Calculated properties

formula  system  theory  remark  result
scandium–barium neutral-atom pair in isolation  lowest-lying electronic state obtained  scalar-relativistic r2SCAN  -  E(HOMO) at a distance of 1.2 Å -3.23 eV; E(HOMO) at a distance of 1.3 Å -3.65 eV; E(HOMO) at a distance of 1.4 Å -3.08 eV; E(HOMO) at a distance of 1.5 Å -3.14 eV; E(HOMO) at a distance of 1.6 Å -2.77 eV; E(HOMO) at a distance of 1.8 Å -2.38 eV
WOI$_3$_ads → WOI$_2$_ads + I_ads on silicon-terminated tetragonal WSi$_2$(112)  -  r2SCAN+rVV10//rev-vdW-DF2  the same calculation in rev-vdW-DF2 missed its lab check; the surface itself rearranges; the top lies below the separated reactants or products  activation energy from the adsorbed reactant -0.01 eV
bilayer of α-In2Se3-type Ga2S3 (fourfold side down) on α-In2Se3-type Ga2S3 (fourfold side up) sliding from AcBbA BcCaB to AcBbA CaAbC stacking  sites labeled bottom to top, uppercase for anions and lowercase for cations  optB86b-vdW  not checked against measurements; sensitive to the choice of valence shells  E$_b$ 19.33 meV/Å^2; theoretical shear strength for interlayer slip 307 MPa
a parallel bilayer of InSe in AbbA BccB stacking  at -1% biaxial strain, sites lettered from the bottom, anions in capitals  LDA  not checked against measurements  theoretical energy gap 1.23 eV